Q: What does revPBE give for MgCoTe2 (P-4m2) (remark: not the ground state; doubtful)?
A: The net spin moment is 0.73 μ_B/atom.

Q: What does PBEsol give for CGe3Si4 (Amm2, no. 38) (uniaxial strain ∥ [010]: +0.8%)?
A: The elastic strain energy is 0.587 meV/atom and the σ (uniaxial, tension positive) is 1.272 GPa.